Computed values

reaction MoH2(EtCp)2* → MoH2(cyclo[C(CHCH3)CHCHCHCH])(EtCp)* + H* on Mo(110) by rev-vdW-DF2 (remark: it probably has a faster way to split) => d(C–H) at the transition state for the bond being cleaved 1.46 angstrom, ν_imag of the transition state (magnitude, slab frozen) 906 cm^-1, q_Bader(ads) at the TS -1.58 e, ZPE correction to the forward barrier -0.14 eV
*CH3N(CH2)CCH2 → *CH2CN(CH2)CH2 + *H on NiSi2(111) (Si-terminated) by rev-vdW-DF2 (remark: the barrier may be too low, as DFT didn't follow the whole path) => d(C–H) at the transition state for the bond being cleaved 1.77 angstrom, ν_imag of the transition state (magnitude, slab frozen) 565 cm^-1, q_Bader(ads) at the TS -2.11 e, ZPE correction to the forward barrier -0.13 eV
CH3CHC(a) → CH2CHC(a) + H(a) on the Rh(111) facet by rev-vdW-DF2 => d(C–H) at the transition state for the bond being cleaved 1.55 angstrom, ν_imag of the transition state (magnitude, slab frozen) 858 cm^-1, q_Bader(ads) at the TS -0.29 e, ZPE correction to the forward barrier -0.14 eV
the reaction cyclo[C(CH2CH3)CH2CH2CH2CH]* → cyclo[C(CH2CH3)CH2CH2CHCH]* + H* on Al/Ir-terminated IrAl(110) by rev-vdW-DF2 => d(C–H) at the transition state for the bond being cleaved 1.51 angstrom, ν_imag of the transition state (magnitude, slab frozen) 730 cm^-1, q_Bader(ads) at the TS -0.19 e, ZPE correction to the forward barrier -0.12 eV
CCHCCH2O(a) → CCHCCHO(a) + H(a) on the Ru(10-11) facet by rev-vdW-DF2 => d(C–H) at the transition state for the bond being cleaved 1.46 angstrom, ν_imag of the transition state (magnitude, slab frozen) 706 cm^-1, q_Bader(ads) at the TS -1.24 e, ZPE correction to the forward barrier -0.17 eV
conversion of cyclo[CH2CH2CH2CH2CH2CH2CH2CH]* to cyclo[CH2CH2CH2CH2CH2CH2CHCH]* + H* over PtSi(011) (Si-terminated, axes chosen so that b < a < c) by rev-vdW-DF2 => d(C–H) at the transition state for the bond being cleaved 1.89 angstrom, ν_imag of the transition state (magnitude, slab frozen) 517 cm^-1, q_Bader(ads) at the TS -0.71 e, ZPE correction to the forward barrier -0.19 eV
the reaction CH4* → CH3* + H* on Si-terminated tetragonal MoSi2(112) by rev-vdW-DF2 => d(C–H) at the transition state for the bond being cleaved 1.43 angstrom, ν_imag of the transition state (magnitude, slab frozen) 1259 cm^-1, q_Bader(ads) at the TS -0.37 e, ZPE correction to the forward barrier -0.13 eV
the reaction CCHC* → CCC* + H* on Al-terminated Al3Ta(110) by rev-vdW-DF2 => d(C–H) at the transition state for the bond being cleaved 1.71 angstrom, ν_imag of the transition state (magnitude, slab frozen) 1136 cm^-1, ZPE correction to the forward barrier -0.17 eV
the reaction CH3CCH2* → CH3CCH* + H* on W(110) by rev-vdW-DF2 (remark: the saddle is mainly another motion than the bond's breaking) => d(C–H) at the transition state for the bond being cleaved 1.22 angstrom, ν_imag of the transition state (magnitude, slab frozen) 180 cm^-1, q_Bader(ads) at the TS -1.08 e, ZPE correction to the forward barrier -0.03 eV
surface reaction CH3CH(CH3)NC(CH3)(O)NCH(CH3)CH3(ads) + O(ads) → CH3CH(CH3)NC(CH3)(O)NC(CH3)CH3(ads) + OH(ads) on Co(0001) by rev-vdW-DF2 => d(C–H) at the transition state for the bond being cleaved 1.51 angstrom, length of the forming H-O bond in the transition state 1.25 angstrom, ν_imag of the transition state (magnitude, slab frozen) 1508 cm^-1, q_Bader(ads) at the TS -2.14 e, ZPE correction to the forward barrier -0.19 eV
reaction Ir(MeCp)(cod)* → Ir(cyclo[CCH2CH2CHCHCH2CH2CH])(MeCp)* + H* on Ir(111) precovered with 0.6 (MeCp) per nm², 1.61 nm² cell, cod: 1,5-cyclooctadiene by rev-vdW-DF2 => d(C–H) at the transition state for the bond being cleaved 1.35 angstrom, ν_imag of the transition state (magnitude, slab frozen) 213 cm^-1, q_Bader(ads) at the TS 0.05 e, ZPE correction to the forward barrier -0.23 eV
surface reaction CHC(O)CHO(ads) + O(ads) → CHC(O)CO(ads) + OH(ads) on Cu(111) by rev-vdW-DF2 => d(C–H) at the transition state for the bond being cleaved 1.42 angstrom, length of the forming H-O bond in the transition state 1.21 angstrom, ν_imag of the transition state (magnitude, slab frozen) 1222 cm^-1, q_Bader(ads) at the TS -1.47 e, ZPE correction to the forward barrier -0.18 eV
surface dissociation step CH2CHCCH* + * → CHCHCCH* + H* on Co/Si-terminated CoSi2(110) by rev-vdW-DF2 => d(C–H) at the transition state for the bond being cleaved 1.64 angstrom, ν_imag of the transition state (magnitude, slab frozen) 866 cm^-1, q_Bader(ads) at the TS -1.77 e, ZPE correction to the forward barrier -0.15 eV
elementary step CH3CHCH3* → CH3CCH3* + H* over the silicon-terminated (021) facet of C49-phase TiSi2 (axis convention a < c < b) by rev-vdW-DF2 (remark: the saddle has no imaginary mode on a rigid slab) => d(C–H) at the transition state for the bond being cleaved 1.94 angstrom, q_Bader(ads) at the TS -1.32 e, ZPE correction to the forward barrier -0.16 eV
surface dissociation step CH3N(C)CH2CH2N(CH2)CH3* + * → CH3N(C)CH2CH2N(CH)CH3* + H* on Al/Ni-terminated NiAl(110) by rev-vdW-DF2 => d(C–H) at the transition state for the bond being cleaved 1.75 angstrom, ν_imag of the transition state (magnitude, slab frozen) 779 cm^-1, q_Bader(ads) at the TS -1.90 e, ZPE correction to the forward barrier -0.14 eV
the reaction CHCHCHCHCHO* → CCHCHCHCHO* + H* on Ni(111) by rev-vdW-DF2 => d(C–H) at the transition state for the bond being cleaved 1.71 angstrom, ν_imag of the transition state (magnitude, slab frozen) 793 cm^-1, q_Bader(ads) at the TS -0.96 e, ZPE correction to the forward barrier -0.14 eV